Computed values

Bi<sub>2</sub>NiZrO<sub>6</sub> (No. 14)
functional: r2SCAN+U shifted to the HSE06 gap
refractive index at long wavelengths: 2.41
electronic permittivity: 5.82
refractive index at 589 nm: 2.51
birefringence at long wavelengths: 0.043
birefringence at 589 nm: 0.047
Abbe number: 20

K3Np2PuSe6 (C2/m)
functional: r2SCAN+rVV10
sizes of spin moments (with spin-orbit coupling, Np): 3.59 μB
sizes of spin moments (with spin-orbit coupling, Pu): 4.71 μB
net spin moment (with spin-orbit coupling): 12.61 μB per formula unit

Pr<sub>2</sub>ReC<sub>2</sub> (No. 62)
functional: r2SCAN meta-GGA
volume: 18.8 Å³/atom

AuSn<sub>4</sub>Sb<sub>5</sub> (No. 139)
functional: r2SCAN+rVV10
remark: metallic, and in good metals electrons carry most of the heat
bulk over shear modulus: 2.40
longitudinal sound speed: 3.59 km/s
transverse sound speed: 1.86 km/s
mean sound speed: 2.08 km/s
Debye temperature: 206 K
minimum lattice thermal conductivity: 0.45 W/(m K)

NdZn<sub>2</sub> (No. 74)
functional: r2SCAN meta-GGA
elastic constant (C44): 21.6 GPa
elastic constant (C55): 38.6 GPa
elastic constant (C66): 19.2 GPa

K<sub>4</sub>SnAs<sub>2</sub>F<sub>14</sub> (No. 2)
functional: r2SCAN shifted to the HSE06 gap
onset of direct absorption at 1 per μm: 6.56 eV
calculated onset above band gap: 0.13 eV
onset of direct absorption at 10 per μm: 6.70 eV
direct absorption at 589 nm: 0.00 per μm
efficiency of an ideal solar cell 0.5 μm thick by direct absorption: 0.0 %

C<sub>5</sub>H<sub>9</sub>NO (No. 14)
functional: r2SCAN+rVV10
energy of formation: -0.27 eV/atom

C17H15IO2S (P-1)
functional: r2SCAN+rVV10
electrons per atom (filled shells, C 2p): 2.8
band centre from the valence band top (filled shells, C 2p): -4.93 eV
electrons per atom (filled shells, H 1s): 0.7
band centre from the valence band top (filled shells, H 1s): -5.56 eV
electrons per atom (filled shells, O 2p): 4.5
band centre from the valence band top (filled shells, O 2p): -4.27 eV

TaSiAs (P4/nmm)
functional: r2SCAN meta-GGA
elastic constant (C11): 303 GPa
elastic constant (C12): 101 GPa
elastic constant (C13): 94.5 GPa
elastic constant (C33): 341 GPa
elastic constant (C44): 93.2 GPa
elastic constant (C66): 148 GPa

Ca<sub>3</sub>Rh<sub>3</sub>Zn (No. 63)
functional: r2SCAN meta-GGA
width of hyperbolic range: 0.00 eV
mean interband ε2 from 800 to 2500 nm: 31

Mg3Si4O10(O2) (Cc)
functional: r2SCAN+rVV10
elastic constant (C11): 289 GPa
elastic constant (C12): 105 GPa
elastic constant (C13): 14.8 GPa
elastic constant (C22): 247 GPa
elastic constant (C23): 14.4 GPa
elastic constant (C33): 56.3 GPa

CrFe<sub>2</sub>Pt (No. 123)
functional: r2SCAN meta-GGA
site moments (Cr): -3.21 μB
site moments (Fe): 2.79 μB
site moments (Pt): 0.08 μB